Calculated properties

W on Ga's site with added H near the interface of amorphous SiO2 on amorphous InGaZnO4 (model 2), 1.8 Å into the amorphous InGaZnO4 from interface 1 by TASK (remark: one site in one model; the glass itself may hold the carrier; the passivant doesn't stay bonded at the defect; includes a wider rearrangement of the stack; an unsure charge correction; not checked against measurements) => thermodynamic charge-state transition energy (+4/+2) measured from the valence band top of amorphous InGaZnO4 2.17 eV